Computed values

| Compound | Space group | System | measured | Method | Remark | Result |
|---|---|---|---|---|---|---|
| rhombohedral SnCu4As10 | R3m | Cu-site Hg (Hg_Cu) (4-fold site), 1 in 8 | - | PBE | doubtful | substitution energy E_sub 0.92 eV |
| orthorhombic boron nitride | Fmm2 | 2D sheet, 2 layers | BN (cubic, F-43m): electron affinity = -0.3 eV | WC | - | conduction band minimum below the vacuum level 1.85 eV |
| orthorhombic HAlO2 | Pmn2_1 | neutral H vacancy (V_H), 32-atom cell, from the pure elements | - | PBEsol | - | formation enthalpy 2.85 eV |
| (11-20)-oriented rhombohedral Al5Ni2 surface | R-3m | 7.0 Å film | - | revPBE | doubtful | density of electronic states g(E) within roughly 0.2 eV on either side of the Fermi level 0.510 states/eV per atom |
| SnMg3 | - | (0001) thin film, about 10 Å thick, with Zn for the outermost Mg | - | LDA | doubtful | density of electronic states g(E) within roughly 0.2 eV on either side of the Fermi level 0.437 states/eV per atom |
| MgZnAl4O8 | F-43m | N substituting for O (next to 3 Al and 1 Mg), 3.12% N | - | PBEsol | doubtful | largest local spin magnetic moment μ_spin 0.459 Bohr magnetons |
| rhombohedral NbTaNaKO6 | R3m | - | - | optB86b-vdW | doubtful | m_h* (harmonic average over directions) 1.588 m_e |
| hexagonal sodium antimonide | - | - | band gap = 1.1 eV (α) | HSE06@PBE | - | calculated band gap 1.02 eV |
| (100)-oriented monoclinic W3Ge2Si4 surface | C2/m | 11.9 Å film | - | RPBE | doubtful: it includes the strain energy of another functional's geometry | surface energy per unit area 2.30 J m-2 |
| cubic AlLiC | F-43m | - | - | PBEsol | - | maximum zone-centre phonon frequency ω_max of the modelled cell 686.7 cm⁻¹ |
| (11-20)-oriented rhombohedral PbSiGe2 surface | R3m | 8.3 Å film | - | PBEsol | - | work function Φ 4.60 eV |
| α-Ti | P63/mmc | under +2.4% of biaxial strain in the (0001) plane | unstrained Ti (P63/mmc): a = 2.95, c = 4.72 Å | PBE | - | unit cell dimension a 3.004 Å; cell parameter along the c axis 4.562 Å |
| hexagonal CuCaP | P6_3/mmc | neutral Ca vacancy (V_Ca), 24-atom cell | - | r²SCAN+D3(BJ) | - | density of electronic states g(E) within roughly 0.4 eV on either side of the Fermi level 0.202 states/eV per atom |
| (11-20)-oriented rhombohedral VTlC2 surface | R3m | 5.2 Å film | - | PBE | - | conduction band minimum below the vacuum level 4.28 eV |
| Ti4C3N | Pm-3m | O substituting for N, 1 in 4 | - | SevenNet-l3i5 (machine-learned potential) | - | substitution energy E_sub -2.02 eV |
| LuCu5 | F-43m | neutral Cu-on-Lu antisite, 24-atom cell, Lu-rich | - | PBE+D3 | doubtful: it includes the strain energy of another functional's geometry | formation enthalpy 2.79 eV |
| (001)-oriented orthorhombic ditantalum boride surface | Pbcn | 5.6 Å film | - | PBEsol | - | density of electronic states g(E) within roughly 0.2 eV on either side of the Fermi level 0.860 states/eV per atom |
| monoclinic AlYSc2O6 | Cm | neutral antisite Al on the Sc sublattice (Al_Sc) (site 2 of 2), 30-atom cell | - | PBEsol | - | mean radial displacement of the defect's first coordination shell (positive outward) -0.077 Å; maximum host-atom displacement Δr_max 0.513 Å |
| BiSbIBr5 | - | 2D sheet | - | PBE | doubtful | conduction band minimum below the vacuum level 4.33 eV |
| Pb2CSe2 | I-4m2 | As substituting for C, 1 in 5 | - | SevenNet-0 (machine-learned potential) | doubtful: it includes the strain energy of another functional's geometry | substitution energy E_sub -2.96 eV |
| orthorhombic NiPtCoFe | Pmmm | Ni-site Pd (Pd_Ni), 12.5% Pd | - | PBEsol | - | density of electronic states g(E) within roughly 0.4 eV on either side of the Fermi level 0.840 states/eV per atom; DOS spin polarization near E_F -41.23 %; net μ_spin per cell 44.31 Bohr magnetons; largest local spin magnetic moment μ_spin 2.878 Bohr magnetons |
| (100)-oriented tetragonal VZrSi surface | P4/nmm | 7.4 Å film | - | PBE | - | density of electronic states g(E) within roughly 0.2 eV on either side of the Fermi level 0.883 states/eV per atom |
| tetragonal SnCuO2 | P4mm | - | - | LDA+U | doubtful | density of electronic states g(E) within roughly 0.2 eV on either side of the Fermi level 0.431 states/eV per atom; Fermi velocity averaged over the Fermi surface 3.306 10⁵ m/s |
| CuCoSi2 | - | (010) thin film, about 11 Å thick (on the ordered crystal's own axes), with Ag for the outermost Cu | - | PBEsol | - | density of electronic states g(E) within roughly 0.2 eV on either side of the Fermi level 0.452 states/eV per atom |